Simulation summary

| Formula | Space group | System | Method | Remark | Result |
|---|---|---|---|---|---|
| tetragonal Ca4BiTeSBr | I-4m2, No. 119 | - | r²SCAN+D3(BJ) | - | low-frequency dielectric constant 17.2 |
| ZrTa2Ru6In3 | Cmmm | - | DFT (PBEsol) | - | incompressibility 215 GPa |
| monoclinic Zn6Te5S | Cm, No. 8 | - | rVV10 | doubtful | effective mass of electrons 0.19 m₀ |
| GaAl4PAs4 | Imm2 | at 1.5 GPa | r²SCAN+D3(BJ)-ATM+SOC | - | cell volume per atom 21.7 Å3/atom |
| orthorhombic In7N3As3Sb | Imm2, No. 44 | -2.4% uniaxial strain along [001], other dimensions held | WC | - | DOS near EF (about ±0.4 eV) 0.144 states/eV per atom |
| rhombohedral ordered Sn0.4Si0.6 | R3m, No. 160 | - | r²SCAN+SOC | - | DOS near EF (about ±0.2 eV) 0.017 states/eV per atom |
| orthorhombic ordered Sr0.5Ca0.5Rh2Sn2 | Cmmm, No. 65 | - | DFT (PBEsol) | - | computed energy band gap 0.00 eV |
| tetragonal Cs2GeF2Cl4 | I4/mmm, No. 139 | - | DFT (LDA) | - | cell volume per atom 24.5 Å3/atom |